{"formula": "TiCo2NiSi2", "sg": "Pmc21", "case": "+3% uniaxial strain along [100]", "xc": "DFT (PBE)", "N(E) within ~0.4 eV of E_F [states/eV per atom]": 0.711}
{"formula": "LiSrLaNb3O9", "sg": "P3m1", "case": "on the lattice of LiSrLaTi3O9", "xc": "DFT (PBEsol)", "N(E) within ~0.4 eV of E_F [states/eV per atom]": 0.223}
{"formula": "Na₇Pt₄Sb", "sg": "No. 160", "case": "on the lattice of Pt4Bi7Sb", "xc": "DFT (PBE)", "N(E) within ~0.4 eV of E_F [states/eV per atom]": 0.328}
{"formula": "InN₃P₂", "sg": "No. 191", "xc": "DFT-LDA", "N(E) within ~0.4 eV of E_F [states/eV per atom]": 0.214}
{"formula": "CHf₃N₂", "sg": "No. 12", "case": "C2/m order with 50% unlike pairs", "xc": "DFT (PBEsol)", "N(E) within ~0.4 eV of E_F [states/eV per atom]": 0.251}
{"formula": "HfMoCN", "sg": "P-6", "case": "at 4 GPa", "xc": "DFT (PBEsol)", "N(E) within ~0.4 eV of E_F [states/eV per atom]": 0.311}
{"formula": "magnetite (ferroferric oxide)", "case": "+2.4% uniaxial strain along [111]", "xc": "DFT (PBE)", "remark": "not the ground state", "N(E) within ~0.4 eV of E_F [states/eV per atom]": 0.945, "spin polarization P close to the Fermi level [%]": -33.65, "largest local spin magnetic moment μ_spin [μB]": 3.903, "strain energy [meV per atom]": 3.033, "uniaxial stress (tension positive) [GPa]": 4.060, "expt.": "unstrained Fe3O4 (Fd-3m): ordered moment = 3.82 μB (for Fe, A site, polarized neutron diffraction)"}
{"formula": "Bi₃Sr₅", "sg": "No. 193", "case": "+1.5% uniaxial strain along [1-100]", "xc": "DFT (PBEsol)", "N(E) within ~0.4 eV of E_F [states/eV per atom]": 0.334, "strain energy [meV per atom]": 1.612, "uniaxial stress (tension positive) [GPa]": 0.943}